Simulation summary

Crystal & Symmetry & Method & Unscreened plasma frequency [eV] & Root-mean-square Fermi velocity [×10⁵ m/s] & Bulk resistivity × electron mean free path [×10⁻¹⁶ Ω m²] & Lowest Drude plasma frequency [eV] & ħω_p (max) [eV] & Electrical resistivity times electron mean free path (ρ·λ) for transport along the best axis [×10⁻¹⁶ Ω m²] \\
\hline
Y2NiIrB2N2 & P-4m2 & r2SCAN & 4.35 & 5.18 & 14.5 & 4.08 & 4.83 & 13.2 \\
Nb$_{12}$NiAl$_{3}$ & Pmmm & r2SCAN & 2.91 & 2.12 & 13.7 & 2.44 & 3.15 & 11.9 \\
Mn$_{2}$ScSe$_{3}$ & C2/m & r2SCAN & 0.93 & 1.94 & 120 & 0.86 & 0.97 & 104 \\
Mo$_{3}$FeB$_{3}$ & Cmcm & r2SCAN & 3.86 & 3.80 & 13.6 & 3.61 & 4.12 & 12.2 \\
K$_{2}$Ni$_{12}$As$_{7}$ & P$\bar{6}$ & r2SCAN & 2.49 & 2.28 & 20.8 & 1.57 & 3.70 & 10.4 \\
PdPt$_{7}$Bi$_{2}$Sb$_{2}$ & I4/mmm & r2SCAN & 4.33 & 5.09 & 15.2 & 2.56 & 4.98 & 11.9 \\
Sr$_{3}$In$_{2}$Al$_{2}$ & Immm & r2SCAN & 2.75 & 3.96 & 27.9 & 1.51 & 3.74 & 16.3 \\
Mg$_{3}$Rh$_{2}$Zn & Cmmm & r2SCAN & 5.09 & 5.27 & 11.9 & 4.24 & 5.53 & 9.94 \\
AgFe$_{2}$I$_{6}$Cl$_{2}$ & P$\bar{3}$ & r2SCAN+U+rVV10 & 0.81 & 1.57 & 134 & 0.45 & 0.94 & 104 \\
HfZr$_{3}$V$_{8}$ & R3m & r2SCAN & 2.75 & 1.84 & 13.4 & 2.72 & 2.81 & 12.9 \\
VMn3Rh4 & Pmmm & r2SCAN & 3.56 & 3.98 & 17.4 & 2.73 & 4.00 & 13.9 \\
La$_{3}$Au$_{4}$Ga$_{2}$ & C2/m & r2SCAN & 3.56 & 3.98 & 17.0 & 3.25 & 3.76 & 16.4 \\
Ca$_{3}$MgSn & Cmcm & r2SCAN & 2.88 & 4.66 & 28.9 & 1.97 & 3.33 & 21.6 \\
Sc$_{2}$Zn$_{3}$Ga & Pmm2 & r2SCAN & 4.93 & 5.65 & 12.0 & 3.88 & 6.20 & 8.39 \\
Na$_{3}$PtSb$_{2}$ & Immm & r2SCAN+rVV10 & 2.85 & 5.42 & 35.9 & 1.25 & 4.08 & 21.3 \\
Ba$_{8}$W$_{3}$Re$_{2}$O$_{24}$ & R$\bar{3}$m & r2SCAN & 0.39 & 0.66 & 245 & 0.07 & 0.48 & 165 \\